Pb₅S₃SeTe (100) [Imm2, no. 44], thickness t = 8.5 Å by HSE (remark: doubtful) => calculated smallest direct gap 1.344 eV
MnSbSe₂Br [Pnma, no. 62] by DFT-LDA (remark: not the ground state) => calculated band gap 0.53 eV
fluorite-type RaF₂ (110), thickness t = 6.7 Å by HSEsol => calculated band gap 6.60 eV
Cu₂RhMg₃, slab model of the (110) surface, with a thickness of about 9 Å by HSE => calculated band gap 0.00 eV